{"formula": "Ag1 Al2 Co1", "sg": "Fm3̄m", "xc": "PET-OMat-S (machine-learned potential)", "lowest optical-branch frequency at the BZ center (negative for an imaginary mode) [1/cm]": 123.3}
{"formula": "C1 S2 Sc4 Se1", "sg": "Fmmm", "xc": "r2SCAN+D3(BJ)-ATM", "V/N [Å³/atom]": 17.0}